DFT results

amorphous Al2O3 surface at a coverage of 7.2 F atoms per nm², surface Al atom (bonded to F and 3 O, and to C of the adsorbate; 1.4 Å below the adsorbate-free surface's top heavy atom) beside intact adsorbed GaEt3, coverage 0.90 per nm²
functional: PBEsol ΔSCF on r²SCAN+rVV10 geometries
remark: its lab check passed, but had no case like this; one small patch, and a learned potential made the glass; the surface is metastable, as it has a lower form; a bond of the surface opens
aluminum 2p3/2 core-electron binding energy shift (ΔCEBE) from the same level in the substrate: 0.44 eV